Computed values

glassy 46.3In2O3·38.9Ga2O3·14.8GeO2 by r2SCAN with HSE06's shift (remark: a learned potential made the glass) => refractive index n at λ = 633 nm 2.005
a-In₀.₇₃Si₀.₁₈Ga₀.₀₉O₁.₅₉ by r2SCAN with HSE06's shift (remark: a learned potential made the glass) => refractive index n at λ = 633 nm 1.970
a-Sn₀.₇₁Ga₀.₂₉O₁.₈₅₅ by r2SCAN with HSE06's shift (remark: a learned potential made the glass) => refractive index n at λ = 633 nm 2.031
amorphous Zn60In30W10 oxide by r2SCAN with HSE06's shift (remark: a learned potential made the glass) => refractive index n at λ = 633 nm 2.095
amorphous In80Si13Zn7 oxide by r2SCAN with HSE06's shift (remark: a learned potential made the glass) => refractive index n at λ = 633 nm 2.020
amorphous Al40Zn34In26 oxide by r2SCAN with HSE06's shift (remark: a learned potential made the glass) => refractive index n at λ = 633 nm 1.877
a-Sn₀.₄₉In₀.₃₁Ga₀.₁₁Al₀.₀₉O₁.₇₄₅ by r2SCAN with HSE06's shift (remark: a learned potential made the glass) => refractive index n at λ = 633 nm 2.037
amorphous Sn51Zn18In17Ga14 oxide by r2SCAN with HSE06's shift (remark: a learned potential made the glass) => refractive index n at λ = 633 nm 2.065
a-Si–B–C–H (18 at.% Si, 49 at.% B, 16 at.% C and 17 at.% H, ρ = 2.239 g/cm³) by r2SCAN with HSE06's shift (remark: a learned potential made the glass; this method failed a lab check: refractive index) => refractive index n at λ = 633 nm 3.199
amorphous Ga38Zn34Ge28 oxide by r2SCAN with HSE06's shift (remark: a learned potential made the glass) => refractive index n at λ = 633 nm 1.857
a-Al₀.₆₃La₀.₁₆Si₀.₁₄Hf₀.₀₇O₁.₆₀₅ by r2SCAN with HSE06's shift (remark: a learned potential made the glass) => refractive index n at λ = 633 nm 1.775
a-In₀.₆₆Hf₀.₂₈Zn₀.₀₆O₁.₆₁ by r2SCAN with HSE06's shift (remark: a learned potential made the glass) => refractive index n at λ = 633 nm 2.090
a-In₀.₆₄Ge₀.₂₃Sn₀.₁₃O₁.₆₈ by r2SCAN with HSE06's shift (remark: a learned potential made the glass) => refractive index n at λ = 633 nm 2.028
a-Si–C–N–H (41 at.% Si, 24 at.% C, 17 at.% N and 18 at.% H, ρ = 2.388 g/cm³) by r2SCAN with HSE06's shift (remark: a learned potential made the glass; this method failed a lab check: refractive index) => refractive index n at λ = 633 nm 2.329
amorphous Zn75Hf14Sn11 oxide by r2SCAN with HSE06's shift (remark: a learned potential made the glass) => refractive index n at λ = 633 nm 2.054
amorphous Ga55In45 oxide by r2SCAN with HSE06's shift (remark: a learned potential made the glass) => refractive index n at λ = 633 nm 2.003
a-Zn₀.₃₈Al₀.₃₂B₀.₃O₁.₃₁ by r2SCAN with HSE06's shift (remark: a learned potential made the glass) => refractive index n at λ = 633 nm 1.693
a-Sn₀.₆₃In₀.₂₉Ga₀.₀₈O₁.₈₁₅ by r2SCAN with HSE06's shift (remark: a learned potential made the glass) => refractive index n at λ = 633 nm 2.091
a-In₀.₆₄Al₀.₂Ga₀.₁₆O₁.₅ by r2SCAN with HSE06's shift (remark: a learned potential made the glass) => refractive index n at λ = 633 nm 1.986
a-In₀.₉₅Zn₀.₀₅O₁.₄₈ by r2SCAN with HSE06's shift (remark: a learned potential made the glass) => refractive index n at λ = 633 nm 2.175
a-Ga₀.₄₆Sn₀.₄₄Zn₀.₁O₁.₆₇ by r2SCAN with HSE06's shift (remark: a learned potential made the glass) => refractive index n at λ = 633 nm 2.000
a-Zn₀.₈In₀.₁Sn₀.₁O₁.₁₅ by r2SCAN with HSE06's shift (remark: a learned potential made the glass) => refractive index n at λ = 633 nm 2.103
a-Si–C–H (46 at.% Si, 47 at.% C and 7 at.% H, ρ = 2.672 g/cm³) by r2SCAN with HSE06's shift (remark: a learned potential made the glass; this method failed a lab check: refractive index) => refractive index n at λ = 633 nm 2.808
a-Sn₀.₄₆Mg₀.₂₈Zn₀.₁₄In₀.₁₂O₁.₅₂ by r2SCAN with HSE06's shift (remark: a learned potential made the glass) => refractive index n at λ = 633 nm 1.983
a-In₀.₆₃Ga₀.₂₇Zn₀.₁O₁.₄₅ by r2SCAN with HSE06's shift (remark: a learned potential made the glass) => refractive index n at λ = 633 nm 2.084
amorphous Sn39In36Ga25 oxide by r2SCAN with HSE06's shift (remark: a learned potential made the glass) => refractive index n at λ = 633 nm 2.053
a-Si₀.₃₃La₀.₂₈Al₀.₂₂Sr₀.₁₇O₁.₅₈ by r2SCAN with HSE06's shift (remark: a learned potential made the glass) => refractive index n at λ = 633 nm 1.731
a-Ga₀.₄In₀.₃₁Zr₀.₂₉O₁.₆₄₅ by r2SCAN with HSE06's shift (remark: a learned potential made the glass) => refractive index n at λ = 633 nm 2.032
a-In₀.₆Mg₀.₂₂Zn₀.₁₁Sn₀.₀₇O₁.₃₇ by r2SCAN with HSE06's shift (remark: a learned potential made the glass) => refractive index n at λ = 633 nm 2.052
a-Sn₀.₅₅In₀.₁₉Ge₀.₁₈Al₀.₀₈O₁.₈₆₅ by r2SCAN with HSE06's shift (remark: a learned potential made the glass) => refractive index n at λ = 633 nm 2.003
a-Ga₀.₆₄In₀.₃₆O₁.₅ by r2SCAN with HSE06's shift (remark: a learned potential made the glass) => refractive index n at λ = 633 nm 1.970
amorphous In50Al27Sn23 oxide by r2SCAN with HSE06's shift (remark: a learned potential made the glass) => refractive index n at λ = 633 nm 1.987